DFT results

| Crystal | Method | Remark | Valence band lineup (film measured from the substrate) [eV] | Conduction band lineup (film measured from the substrate) [eV] |
|---|---|---|---|---|
| cubic SrZrO3(110)/cubic ZrOS(110) heterojunction | r²SCAN+rVV10 with HSE06 band edges | - | -1.25 | 0.11 |
| P63/mmc LiNbO2(0001) on R-3m SrZrN2(10-14) | r²SCAN+rVV10 with HSE06 band edges | - | 0.77 | 1.98 |
| cubic ZnTe(110)/tetragonal CuAlTe2(110) heterojunction | r²SCAN+rVV10 with HSE06 band edges | - | -0.17 | -0.24 |
| cubic ScF3(100)/tetragonal PrSF(001) heterojunction | r²SCAN+rVV10 with HSE06 band edges | 4f levels left out | -3.36 | 3.36 |